Simulation summary

When a shorted thin-film capacitor of wurtzite-structured Ga0.67Sc0.33N(0001) with Ni-terminated NiAl(001) as top and bottom electrodes (8 cation layers thick, ordered alloy with zigzag minority-cation chains, CsCl-type NiAl strained to match the film, abrupt interfaces, single domain) is calculated with RPBE on r²SCAN+rVV10 geometries (remark: the same calculation in r2SCAN+rVV10 missed its lab check; includes any change in the interface's bonding), the ΔΦB for electrons (P away from electrode − P toward electrode) is 0.39 eV.
When (0001)-oriented wurtzite Zn0.67Mg0.33O between shorted (110)-oriented tungsten electrodes (8 cation planes thick, ordered alloy with zigzag chains of the minority cation, bcc W strained to the film, single domain) is calculated with PBEsol on r²SCAN+rVV10 geometries (remark: the same calculation in r2SCAN+rVV10 missed its lab check; the electrode is strained by up to 5.7%; an interface reacted; carriers spilled into the film in r2SCAN+rVV10, so barriers and fields reflect a pinned band edge, not the interface; includes any change in the interface's bonding), the ΔΦB for electrons (P away from electrode − P toward electrode) is -0.60 eV.
We ran LDA on r²SCAN+rVV10 geometries on a ferroelectric o-phase (Pca21) Hf0.5Zr0.5O2 (001) layer between two grounded O-terminated IrO2 (100) contacts (8 cation planes thick, ordered alloy, rutile IrO2 strained to fit the film, abrupt single-domain model, polarization counted from cubic fluorite, with 1/2 O added and 1/2 H added for each outermost cation at its top interface, at the top electrode) (remark: the same calculation in r2SCAN+rVV10 missed its lab check; sensitive to spin; includes any change in the interface's bonding) and found that its ΔΦB for electrons (P away from electrode − P toward electrode) is 0.08 eV.
We ran PBEsol on r²SCAN+rVV10 geometries on a shorted capacitor of wurtzite Al0.67Sc0.33N (0001) on Pt(111) and under Ti(0001) (8 cation planes thick, ordered alloy with zigzag chains of the rarer cation, fcc Pt and hcp Ti strained to fit the film, single domain, at the bottom electrode) (remark: the same calculation in r2SCAN+rVV10 missed its lab check; an electrode reconstructed; an interface reacted; includes any change in the interface's bonding) and found that its ΔΦB for electrons (P away from electrode − P toward electrode) is -0.75 eV.
We ran RPBE on r²SCAN+rVV10 geometries on (0001)-oriented wurtzite Ga0.67Sc0.33N between shorted (110)-oriented molybdenum electrodes (8 cation planes thick, ordered alloy with zigzag chains of the minority cation, bcc Mo strained to the film, single domain) (remark: the same calculation in r2SCAN+rVV10 missed its lab check; the electrode is strained by up to 5.2%; an interface reacted; includes any change in the interface's bonding) and found that its ΔΦB for electrons (P away from electrode − P toward electrode) is -0.10 eV.
We ran PBEsol on r²SCAN+rVV10 geometries on a shorted thin-film capacitor of wurtzite-structured Al0.67Sc0.33N(0001) with Ti-terminated TiN(111) as top and bottom electrodes (8 cation planes thick, ordered alloy with zigzag chains of the rarer cation, rock-salt TiN strained to fit the film, abrupt single-domain model, with 1/3 N removed and 1/3 O added for each outermost cation at its top interface, at the top electrode) (remark: the same calculation in r2SCAN+rVV10 missed its lab check; the electrode is strained by up to 5.6%; a band edge may be pinned at the Fermi level; includes any change in the interface's bonding) and found that its ΔΦB for electrons (P away from electrode − P toward electrode) is -0.39 eV.
We ran r²SCAN+rVV10 on a ferroelectric o-phase (Pca21) Hf0.5Zr0.5O2 (001) layer between two grounded Ti-terminated TiN (111) contacts (10 cation layers, ordered alloy, rock-salt TiN strained to match the film, abrupt interfaces, single domain, polarization referenced to cubic fluorite) (remark: this method missed its lab check; includes any change in the interface's bonding) and found that its ΔΦB for electrons (P away from electrode − P toward electrode) is 0.48 eV and its effective screening length of the metal–ferroelectric interface is 0.042 Å.
We ran PBEsol with a finer k-mesh on r²SCAN+rVV10 geometries on (0001)-oriented wurtzite Al0.67Sc0.33N between shorted (110)-oriented tungsten electrodes (8 cation planes thick, ordered alloy with zigzag chains of the rarer cation, bcc W strained to fit the film, abrupt single-domain model, with 2/3 N added for each outermost cation at its top interface, at the top electrode) (remark: the same calculation in r2SCAN+rVV10 missed its lab check; an electrode reconstructed; includes any change in the interface's bonding) and found that its ΔΦB for electrons (P away from electrode − P toward electrode) is -0.13 eV.
We ran spin-polarized r²SCAN+rVV10 on geometries relaxed without spin on a shorted capacitor of wurtzite Al0.67Sc0.33N (0001) on Pt(111) and under Nb-ended NbN(111) (8 cation planes thick, ordered alloy with zigzag chains of the rarer cation, fcc Pt and rock-salt NbN strained to fit the film, abrupt single-domain model, at the bottom electrode) (remark: the same calculation in r2SCAN+rVV10 missed its lab check; the top electrode is strained by up to 5.0%; a band edge is near the Fermi level in r2SCAN+rVV10, so carriers may spill into the film; includes any change in the interface's bonding) and found that its ΔΦB for electrons (P away from electrode − P toward electrode) is -0.64 eV.
We ran TASK on r²SCAN+rVV10 geometries on a shorted FeCAP made of (001)-oriented Pca21 HfO2 and Mo(110) electrodes (10 cation layers in the film, Mo (bcc, Im-3m) strained to the film's in-plane lattice, sharp-interface monodomain model, P defined with respect to cubic fluorite) (remark: the same calculation in r2SCAN+rVV10 missed its lab check; includes any change in the interface's bonding) and found that its ΔΦB for electrons (P away from electrode − P toward electrode) is -0.48 eV.
When a shorted capacitor of polar (Pca21) ZrO2 (001) between W(110) electrodes (8 cation planes thick, bcc W strained to fit the film, abrupt single-domain model, polarization counted from cubic fluorite, with 1 O added for each outermost cation at its top interface, at the top electrode) is calculated with PBEsol with a finer k-mesh on r²SCAN+rVV10 geometries (remark: the same calculation in r2SCAN+rVV10 missed its lab check; includes any change in the interface's bonding), the ΔΦB for electrons (P away from electrode − P toward electrode) is 0.52 eV.
We ran PBEsol on r²SCAN+rVV10 geometries on a ferroelectric o-phase (Pca21) ZrO2 (001) layer between two grounded Ti-terminated TiN (111) contacts (8 cation planes thick, rock-salt TiN strained to fit the film, abrupt single-domain model, polarization counted from cubic fluorite, with 1/2 H added for each outermost cation at its top interface, at the top electrode) (remark: the same calculation in r2SCAN+rVV10 missed its lab check; a band edge is near the Fermi level in r2SCAN+rVV10, so carriers may spill into the film; electrons in the film probably pin an interface's barrier; includes any change in the interface's bonding) and found that its ΔΦB for electrons (P away from electrode − P toward electrode) is 0.09 eV.
We ran r²SCAN+rVV10 on (0001)-oriented wurtzite AlN between shorted (111)-oriented platinum electrodes (8 cation planes thick, fcc Pt strained to fit the film, single domain, with 1/3 O added for each outermost cation at its top interface, at the bottom electrode) (remark: this method missed its lab check; an electrode reconstructed; an interface reacted; includes any change in the interface's bonding) and found that its ΔΦB for electrons (P away from electrode − P toward electrode) is -0.02 eV and its effective screening length of the metal–ferroelectric interface is -0.001 Å.
When a shorted FeCAP made of (001)-oriented Pca21 Hf0.5Zr0.5O2 and W(110) electrodes (8 cation planes thick, ordered alloy, bcc W strained to fit the film, abrupt single-domain model, polarization counted from cubic fluorite, with Mg in place of all the outermost cations and 1 O removed for each outermost cation at its top interface, at the top electrode) is calculated with r²SCAN+rVV10 (remark: this method missed its lab check; includes any change in the interface's bonding), the ΔΦB for electrons (P away from electrode − P toward electrode) is 0.37 eV and the effective screening length of the metal–ferroelectric interface is 0.029 Å.
We ran LDA on r²SCAN+rVV10 geometries on a shorted FeCAP made of (001)-oriented Pca21 HfO2 and W(110) electrodes (8 cation planes thick, bcc W strained to fit the film, abrupt single-domain model, polarization counted from cubic fluorite, with 1 O added for each outermost cation at its top interface, at the top electrode) (remark: the same calculation in r2SCAN+rVV10 missed its lab check; includes any change in the interface's bonding) and found that its ΔΦB for electrons (P away from electrode − P toward electrode) is 0.27 eV.
When a shorted capacitor of polar (Pca21) Hf0.5Zr0.5O2 (001) on Ti-ended TiN(111) and under Mo(110) (8 cation planes thick, ordered alloy, rock-salt TiN and bcc Mo strained to fit the film, abrupt single-domain model, polarization counted from cubic fluorite, at the bottom electrode) is calculated with LDA on r²SCAN+rVV10 geometries (remark: the same calculation in r2SCAN+rVV10 missed its lab check; includes any change in the interface's bonding), the ΔΦB for electrons (P away from electrode − P toward electrode) is 0.52 eV.